## SnₓZr₁₋ₓO₂ (x = 0.881) in P4₂/mnm, no. 136, random solid solution
r²SCAN results
mixing energy: 9.1 meV/atom
interaction parameter: 0.261 eV per shared site
density: 6.69 g/cm³
volume above Vegard's law: 0.1 %